HfSiO4 (I41/amd), Pd on Hf's site by DD-RSH-CAM (remark: this charge state isn't settled) → shortest Pd–O bond length, q = +2 1.88 angstrom, distance of the Pd atom from the lattice site, charge +2 0.47 angstrom, shortest Pd–O bond length, q = 0 1.91 angstrom, distance of the Pd atom from the lattice site, charge 0 0.48 angstrom, shortest Pd–O bond length, q = -1 2.00 angstrom, distance of the Pd atom from the lattice site, charge -1 0.38 angstrom